{"compound": "La3Pd2Sn4", "space_group": "C2/m", "system": "(010) surface, 9.4 Å film", "method": "SOGGA", "remark": "doubtful: it includes the strain energy of another functional's geometry", "surface energy γ [J m⁻²]": 1.13}
{"compound": "Zr4PtGa(101)", "space_group": "P4/mcc", "system": "4.2 Å film", "method": "AM05", "remark": "doubtful: it includes the strain energy of another functional's geometry", "surface energy γ [J m⁻²]": 1.95}